DFT results

Within PBEsol, ZrTiCr4 in P-3m1 is found to have a shear modulus of 64 GPa and a Young's modulus of 173 GPa.